| Formula | System | Functional | Remark | log10 of the reactive sticking probability at 300 °C, assuming no blocking by the layer |
|---|---|---|---|---|
| RuCl4(ads) → RuCl3(ads) + Cl(ads) on Ru(0001) at a Cl precoverage of 5.9 nm⁻² | supercell area of 1.02 nm² | harmonic transition-state theory on rev-vdW-DF2 | this method missed its lab check on clean surfaces' barriers; the barrier may be too high, as the path starts above the reactants' lowest state; any barrier to entering the layer is left out; only an estimate, as no saddle converged; may be too fast, as any rise to the separated fragments isn't counted | 0.0 |
| HCOOH* → HCOO* + H* on Mo(321) precovered with 3.6 N(CH3)2/nm² | supercell area of 1.11 nm² | harmonic transition-state theory on RPBE//rev-vdW-DF2 | any barrier to entering the layer is left out | -7.2 |